Calculated properties

At the r2SCAN level, the (11-20) ordered Ba0.5Sr0.5CaSiO4 surface [P-3, no. 147] shows a surface energy of 0.92 J/m².
At the r2SCAN level, the (10-17) Fe5Ni2 surface [R-3m, no. 166] shows a surface energy of 2.25 J/m².
At the r2SCAN level, the (100) PaPd2Sn surface [Fm-3m, no. 225] shows a surface energy of 1.37 J/m².
According to r2SCAN, the (111) surface of SrAlH5 [Pbcm] has a surface energy of 0.37 J/m².
According to r2SCAN+rVV10, the (131) LaAg2Bi2 surface [Cmcm, no. 63] has a surface energy of 0.87 J/m².
At the r2SCAN level, the (110) NbRh4Pt4 surface [I4/mmm, no. 139] shows a surface energy of 2.07 J/m².
At the r2SCAN level, the (100) LiIr2Si surface [Fm-3m, no. 225] shows a surface energy of 2.40 J/m².
According to r2SCAN, the (111) surface of TaV5C3 [C2/m] has a surface energy of 2.84 J/m².
According to r2SCAN, the (131) V3C surface [Cmcm, no. 63] has a surface energy of 3.05 J/m².
According to r2SCAN+rVV10, the (010) surface of As4S3 [Pnma] has a surface energy of 0.15 J/m².
According to r2SCAN, the (301) Bi12ZrO20 sillenite surface has a surface energy of 0.57 J/m².
According to r2SCAN, the (102) Fe3NiP2 surface [Pmc2_1, no. 26] has a surface energy of 1.51 J/m².